Computed values

Within DFT (r2SCAN), Na3As-type trisodium antimonide (pressure: 2 GPa) is found to have a unit cell dimension a of 5.188 Å, a length of lattice vector c of 9.194 Å, a theoretical density of 2.955 g/cm^3, a ⟨d_NN⟩ of 3.022 Å, a shortest Na–neighbor distance in the first coordination shell of 2.995 Å and a longest Na–X distance (X = first-shell neighbor) of 3.372 Å. In the lab, Na3Sb (Na3As type, P63/mmc) at ambient pressure shows a = 5.355, c = 9.496 Å. In the lab, Na3Sb (hexagonal, P63/mmc) at ambient pressure shows a density of 2.67 g/cm³ (calculated from crystal structure).
Within DFT (PBE), Sc2BSi2 (I4/mmm) is found to have a ρ_0λ along c of 10.97 10⁻¹⁶ Ω m².
Within DFT (r2SCAN), Cu4Al3 (C2/m) (under biaxial strain of +2% in the (001) plane, other dimensions fixed) is found to have a density of states N(E) averaged over approximately E_F ± 0.2 eV of 0.245 states/eV per atom, an energy relative to the unstrained structure of 8.442 meV per atom and a mean biaxial stress (tension positive) of 5.298 GPa.
RuNiZnSn (P4mm) (lattice parameters set to FeNiZnSn values) was studied in rSCAN, where its density of states N(E) averaged over approximately E_F ± 0.2 eV equals 0.611 states/eV per atom and its mean Fermi velocity ⟨v_F⟩ equals 4.128 10⁵ m/s.
Within DFT (PBE), a free-standing 2D crystal of chromium phosphorus tetrasulfide is found to have a unit cell dimension a of 7.345 Å, a lattice parameter b of 10.90 Å, a ⟨d_NN⟩ of 2.121 Å and a geometric thickness (center to center of the outermost atoms) of 3.708 Å.
Within PET-OMat-S (machine-learned potential), AgCuAl2 (R3m) is found to have a bulk modulus B of 101 GPa.
SnSiSe4 (C2) was studied in RPBE (remark: doubtful: it includes the strain energy of another functional's geometry), where its formation energy equals -0.24 eV atom⁻¹.
Within DFT (PBE), chalcopyrite magnesium silicon nitride is found to have a relative energy vs. the Pna21 polymorph of 29.51 meV per atom.